Simulation summary

InP (space group F-43m), C on In's site at the antiphase boundary on (110), after sliding sideways from the ideal structure, charge +1
functional: r2SCAN
remark: not checked against measurements; the reference site may not be converged
segregation energy (on the site nearest the fault plane, negative if bound): -0.975 eV

HfF4(100) with one added HfF4 unit, reaction HfCl2* + F* + SiCl4(g) → HfCl3* + SiFCl3(g) at the added Hf atom (originally bonded to 6 F), 1.52 nm² cell
functional: RPBE//r2SCAN+rVV10
remark: not checked against measurements
reaction energy of the ligand's uptake: -0.64 eV

BaIr2P2 (space group I4/mmm, no. 139), relaxed using the r2SCAN functional
functional: PBEsol
mean Fermi velocity: 5.43 ×10⁵ m/s

an isolated pair of neutral Ar and Ti atoms, lowest electronic state found, spin-unrestricted
functional: scalar-relativistic LDA
remark: unlike r2SCAN's
net number of unpaired spins (1.1 Å apart): 2
net number of unpaired spins (1.8 Å apart): 2
net number of unpaired spins (2 Å apart): 2

the aqueous cleavage of the Sc-O bond of Sc(OH)F(H2O)-OSc(OH)2(H2O) (a cluster model of Sc2O3) by acid hydrolysis with H3O⁺, 3 further explicit waters, etchant at 1 mol/L, hydrolysis
functional: ωB97M-V/C-PCM//B3LYP-D4
remark: this method missed its lab check; the change with temperature is unreliable; the metal has fewer neighbors than in many solids, so may react far more easily than its film; the metal may hold too few waters; ωB97M-V's barriers on metals are below measured ones; forms with a further bridge, which can be much lower, were left out
log10 of the Eyring rate per bond in s⁻¹ (80 °C, 1 mol/L of etchant): 1.6
log10 of the Eyring rate per bond in s⁻¹ (160 °C, 1 mol/L of etchant): 3.4

bare amorphous InGaZnO4, surface Zn atom (bonded to 3 O, and to F of the adsorbate; 1.5 Å below the adsorbate-free surface's top heavy atom) beside intact adsorbed MoF6, coverage 0.86 per nm²
functional: r2SCAN on r2SCAN+rVV10 geometries
remark: one small patch, and a learned potential made the glass; partly dissociated, with a bond stretched by over 18%; a bond of the surface opens
Bader charge of Zn (ground state): 1.38 e
Bader charge of Zn (with the core hole, counting its charge): 1.98 e

AlEt3 adsorbed on bare Mo(110), coverage 0.89 per nm², reacted: split into AlC4H10 (on Mo) and C2H5 (on Mo), 1 Al-C bond opened
functional: vdW-DF2
remark: the same calculation in r2SCAN+rVV10 missed its lab check; counts from the monomer, though the vapour can be largely dimers; other products may be lower
reactive adsorption energy from the gas (negative if exothermic): -1.23 eV

IrSi (space group Pnma, no. 62), randomly distributed O interstitials, mean over directions with stationary atoms, 12.0 defects for every 100 sites of the host lattice
functional: r2SCAN + Kubo-Greenwood on PBEsol geometries
remark: not checked against measurements; the true value may be far higher, owing to localization; part may come from the host's own distortion; a cell changed shape, which a film might not allow
residual resistivity: 473 μΩ cm
residual resistivity per defect concentration: 39 μΩ cm per % of sites

Pd on pristine free-standing 1L h-BN (single atom)
functional: rev-vdW-DF2 on r2SCAN+rVV10 geometries
remark: the same calculation in r2SCAN+rVV10 missed its lab check
binding energy (at its deepest site, against the free atom, positive if bound): 1.11 eV
energy relative to the free atom (at the transition state for passing through): 5.60 eV

rock-salt LaSb (space group Fm-3m), r2SCAN structure
functional: LAK
remark: without dispersion, so weakly bound layers or chains may lie too far apart; its Fermi surface is small, so slight doping could change this greatly
mean Fermi velocity: 4.05 ×10⁵ m/s

4H-SiC, H at an interstitial site adjacent to O at an interstitial site (H(i)–O(i)), 4H polytype, charge -1, Cs symmetry, local vibrational mode: the highest of 4, mainly a stretch of Si-H
functional: r2SCAN
remark: the structure may be metastable in r2SCAN
share of the mode's kinetic energy (on the defect's H): 0.98
angle of the motion from the c axis (for the defect's H): 74 degrees

F-atom loss on electron ionization of gaseous SiHFBrI (products: SiHBrI⁺ + F + 2 e⁻)
functional: r2SCAN-D4//ωB97X-D3(BJ)
remark: not checked against measurements
thermochemical threshold energy at 0 K: 13.84 eV

P-doped silica glass (PSG, atomic P/Si = 1/8, Si32P4O74 supercell), one NH3 molecule, bottleneck of one cell, ring = 7 Si + 7 O, d(bottleneck center–nearest atom) = 2.44 Å in the unperturbed host, guest–host d_min = 2.03 Å for H···O
functional: r2SCAN on r2SCAN+rVV10 geometries
remark: not checked against measurements; the glass is a bond-switching model
barrier to permeation (highest point of the easiest path through the glass, relative to the free gas): 0.37 eV
barrier to diffusion (highest point of the easiest path through the glass, relative to the lowest site): 0.93 eV

GaP, substitutional N impurity at the P site adjacent to a substitutional O impurity at the P site (NP–OP), most favourable atomic arrangement for each defect charge
functional: HSE06
remark: not checked against measurements
lowest principal value of the elastic dipole (positive if it expands the crystal) (charge -1, Fermi level at the valence band top): -27.2 eV
middle principal value of the elastic dipole (positive if it expands the crystal) (charge -1, Fermi level at the valence band top): -22.4 eV
highest principal value of the elastic dipole (positive if it expands the crystal) (charge -1, Fermi level at the valence band top): -9.5 eV

amorphous In-Ga-Zn oxide (In:Ga:Zn = 10:1:1), O atom (bonded to 4 In; 3.25 Å from the defect) at an O vacancy (charge 0; the missing O was bonded to 3 In; nearest metals In at 1.9 Å, In at 2.0 Å, In at 2.3 Å, In at 3.5 Å and In at 3.8 Å)
functional: r2SCAN
remark: such values missed their lab check; a learned potential made the glass; it may ionize in a larger cell
quadrupole coupling C_Q of ¹⁷O: 3.08 MHz
field-gradient asymmetry η: 0.32

tetragonal (P42/nmc) ZrO2:Y with Y at a cation-site fraction of 6.25% and compensating V_O at an O-site fraction of 1.56%, epitaxially strained to the (001) plane of the polar phase at -3% biaxial strain, in its own lowest-energy orientation, single Zr30Y2O63 SQS
functional: HSE06 on r2SCAN+rVV10 geometries
remark: not checked against measurements
highest filled level relative to the polar Pca21 film's (aligned at the anions): -0.07 eV
lowest empty level relative to the polar Pca21 film's (aligned at the anions): 0.52 eV

(0001)-oriented beta-Si3N4 with surface concentrations of 6.0 NH2/nm2 and 6.0 NH/nm2, reaction N-SiH2I* + H → N-SiH2* + HI (ligand's removal by a hydrogen atom; following N-H* + SiH2I2 → N-SiH2I* + HI; the grafted Si is bonded to one NH of the surface), simulation box cross-sectional area: 1.50 nm2
functional: HSE06-D3(BJ)//r2SCAN+rVV10
remark: the saddle may be that of another motion
theoretical gap of the thin slab with its surface states (at the transition state): 2.54 eV

CHCN on the (110) surface of tungsten
functional: rev-vdW-DF2
remark: this method missed its lab check
formation energy (against CH4(g), NH3(g) and H2(g)): 1.43 eV

CoSi2 (space group Fm-3m), free-standing 0.71 nm thick (100) film, 5 atomic layers, both faces Si-terminated
functional: RPBE on rescaled r2SCAN geometries
remark: this method missed its lab check on elements' work functions
work function: 4.79 eV

monoclinic Ga2O3, substitutional Li impurity at the Ga site adjacent to a substitutional N impurity at the O site (LiGa–NO), most favourable atomic arrangement for each defect charge
functional: DD-r2SCAN
remark: not checked against measurements
lowest principal value of the elastic dipole (positive if it expands the crystal) (charge +3, Fermi level at the valence band top): 7.2 eV
middle principal value of the elastic dipole (positive if it expands the crystal) (charge +3, Fermi level at the valence band top): 8.4 eV
highest principal value of the elastic dipole (positive if it expands the crystal) (charge +3, Fermi level at the valence band top): 12.6 eV

amorphous gallium zinc oxide with an atomic Ga:Zn ratio of 5:1, O vacancy (charge +1; the missing O was bonded to 3 Ga; nearest metals Ga at 1.6 Å, Ga at 2.7 Å, Ga at 2.8 Å, Ga at 3.1 Å and Ga at 3.4 Å)
functional: HSE06
remark: not checked against measurements; a learned potential made the glass
energy relative to the mean of the two neighbouring charge states (positive if this form is never stable): 0.84 eV

a-SiO2 slab with 4.1 surface OH per nm², H2O adsorbed on a full inhibitor layer of butylphosphonic acid (bound by BuPO3H2 + OH* → PC4H10O3* + H2O; 3.4 per nm²), 1.45 nm² slab cell, gas phase at 10 Pa
functional: transition-state theory on ωB97M-V//r2SCAN+rVV10
remark: r2SCAN+rVV10 missed its lab check on layers' densities and losses; one patch of a glass that a learned potential made; the slab has a lower form
log10 of the equilibrium fractional coverage by the intact molecule, ignoring reactions (250 °C): -4.4

Ge:Hf0.5Zr0.5O2, tetragonal P42/nmc, 6.25% cation-site substitution with 1.56% O-site vacancies that are not charge-compensated, no applied stress, one SQS realization with cell contents Hf15Zr15Ge2O63
functional: HSE06
remark: not checked against measurements; the tetragonal cell is distorted, and is tetragonal only on average
mean optical permittivity: 4.57

aqueous cleavage of the Zn-O bond of Zn(OH)(H2O)2-OSn(OH)3 (a cluster model of an oxide of In, Ga, Zn or Sn, such as IGZO or ITO) by H2O2 (keeping its O-O bond), 3 addl. explicit H2O, 1 M etchant, alt. path (not lowest found), ligand association at the metal first
functional: r2SCAN-D4/SMD//B3LYP-D4
remark: this method missed its lab check; rough, as a constrained structure stands in for a saddle; the metal has fewer neighbors than in many solids, so may react far more easily than its film; the metal may hold too few waters; ωB97M-V's barriers on metals are below measured ones; forms with a further bridge, which can be much lower, were left out
Gibbs energy barrier at 25 °C (largest rise from the reactants or any minimum reached first): 23.6 kJ/mol